Calculated properties

With Boltzmann equation in r²SCAN, with Bi's mass set to 140.9, we obtain for tetragonal zircon bismuth vanadate (temperature: 300, grain: 20, mass of: Bi, mass: 140.9) an average lattice thermal conductivity at 300 K (BTE, r2SCAN) with the atomic mass of one element changed of 1.99 W/m-K, a lattice thermal conductivity along the most conductive direction at 300 K (BTE, r2SCAN, atomic mass of one element changed) of 2.62 W/m-K, a smallest principal component of the lattice thermal conductivity tensor at 300 K from the Boltzmann transport equation with r²SCAN and a modified mass for one element of 1.68 W/m-K, a ratio of maximum to minimum directional lattice thermal conductivity at 300 K from the Boltzmann transport equation with r2SCAN and an altered atomic mass for one element of 1.56, a κ<sub>lat</sub> (avg., isotopically pure, 300 K, r2SCAN-BTE, mass of one element modified) of 1.99 W/m-K and a mean relative phonon linewidth at 300 K (BTE, r2SCAN, one element's mass changed) of 6.80 %.
With DFT-r2SCAN, we obtain for Nb<sub>2</sub>Ru<sub>3</sub>Zn (space group #164) a magnetization M of 0.0 Bohr magnetons per atom.
With r²SCAN+rVV10, we obtain for Al<sub>2</sub>Ca<sub>4</sub>O<sub>11</sub>Si<sub>2</sub> (space group #5) a maximum directional lattice thermal conductivity at 300 K from the Boltzmann transport equation with r2SCAN of 4.06 W/m-K and an isotope effect P = κ<sub>pure</sub>/κ<sub>nat</sub> − 1 on the lattice thermal conductivity at 300 K in vdW-corrected r2SCAN of 0.26 %.
With r²SCAN+rVV10, we obtain for RhGeTe (space group Pbca) a G of 80 GPa and a Young modulus of 198 GPa.